Task: estimate the SevenNet-0 (machine-learned potential) result for Y5Ir4Ni intermetallic (P4/mmm, no. 123).
Answer: elastic stiffness c44 29.60 GPa, Poisson's ratio (Voigt–Reuss–Hill average) 0.388, polycrystalline P-wave velocity 3.788 km s⁻¹, transverse sound velocity v_t of the polycrystalline aggregate 1.620 km s⁻¹ and Debye characteristic temperature from elastic data 200.1 K

Task: estimate the PET-MAD-S 1.6 (machine-learned potential) result for Ba2AuSi (barium gold silicide) (R3m, no. 160).
Answer: elastic stiffness c44 3.90 GPa and Poisson's ratio (Voigt–Reuss–Hill average) 0.245

Q: What does PET-OMat-S (machine-learned potential) give for MnNiCu2 (I-4m2)?
A: The elastic stiffness c44 is 90.61 GPa, the Poisson's ratio (Voigt–Reuss–Hill average) is 0.307, the polycrystalline P-wave velocity is 5.116 km s⁻¹, the transverse sound velocity v_t of the polycrystalline aggregate is 2.700 km s⁻¹ and the Debye characteristic temperature from elastic data is 393.1 K.

Q: What does PET-OMat-S (machine-learned potential) give for FeCo6Pd intermetallic (P3m1, no. 156)?
A: The elastic stiffness c44 is 46.00 GPa, the Poisson's ratio (Voigt–Reuss–Hill average) is 0.323, the polycrystalline P-wave velocity is 5.126 km s⁻¹, the transverse sound velocity v_t of the polycrystalline aggregate is 2.619 km s⁻¹ and the Debye characteristic temperature from elastic data is 385.8 K.

Q: What does PET-MAD-S 1.6 (machine-learned potential) give for Zr3Hf3GeSi2 (P-62m, no. 189)?
A: The elastic stiffness c44 is 81.22 GPa, the highest zone-center phonon frequency of the computed cell is 316.2 cm-1, the Poisson's ratio (Voigt–Reuss–Hill average) is 0.266, the polycrystalline P-wave velocity is 4.862 km s⁻¹, the transverse sound velocity v_t of the polycrystalline aggregate is 2.744 km s⁻¹ and the Debye characteristic temperature from elastic data is 337.2 K.

Task: estimate the MACE-MPA-0 (machine-learned potential) result for Cr4Ru intermetallic (I4/m, no. 87).
Answer: elastic stiffness c44 106.2 GPa, Poisson's ratio (Voigt–Reuss–Hill average) 0.285, polycrystalline P-wave velocity 6.418 km s⁻¹, transverse sound velocity v_t of the polycrystalline aggregate 3.518 km s⁻¹ and Debye characteristic temperature from elastic data 507.6 K

Task: estimate the PET-MAD-S 1.6 (machine-learned potential) result for RbCl2F (P4/mmm).
Answer: elastic stiffness c44 0.83 GPa and Poisson's ratio (Voigt–Reuss–Hill average) 0.364

Task: estimate the Stillinger-Weber (force field) result for CdHg4Se2Te3 (R3m).
Answer: elastic stiffness c44 15.23 GPa, Poisson's ratio (Voigt–Reuss–Hill average) 0.335, polycrystalline P-wave velocity 2.979 km s⁻¹, transverse sound velocity v_t of the polycrystalline aggregate 1.483 km s⁻¹ and Debye characteristic temperature from elastic data 157.0 K